DFT results

## trigonal TePCl (space group P3m1), at the lattice parameters of TeAsCl
rev-vdW-DF2 results
bulk modulus: 19 GPa

## tetragonal Ta2SrO6 (space group P4/mmm)
DFT (PBEsol) results
bulk modulus: 212 GPa